crystal	space group	case	method	remark	result
ordered Cd0.4Zn0.6Te	I-4m2, No. 119	-	DFT-r2SCAN	-	ΔEf -0.6 eV atom⁻¹
hcp hafnium metal	P63/mmc, No. 194	biaxial ε∥ = +0.5%, (10-10) plane	PET-MAD-S 1.6 (machine-learned potential)	-	lowest zone-center optical phonon frequency (negative if imaginary) 79.40 cm⁻¹
In2Ge2ScGaTe6	C2, No. 5	-	SCAN+rVV10	doubtful: it includes the strain energy of another functional's geometry	mixing energy relative to InGeGaTe3 and InGeScTe3 in the Imm2 structure -7.174 meV atom⁻¹
Sr4NiPtCu2P4	Imm2, No. 44	biaxial ε∥ = +1%, (001) plane	DFT-PBEsol	-	volume 20 Å3/atom
aluminium monoselenide	R-3m, No. 166	-	rVV10	-	lowest zone-center optical phonon frequency (negative if imaginary) 64.01 cm⁻¹
ordered TiS1.5Se0.5	P-3m1, No. 164	-	r²SCAN+D3(BJ)	-	volume 20 Å3/atom
BaTcN3	Cmcm, No. 63	-	r²SCAN+rVV10	-	volume 16 Å3/atom
orthorhombic barium indium oxide	-	-	DFT-r2SCAN	-	static dielectric constant 14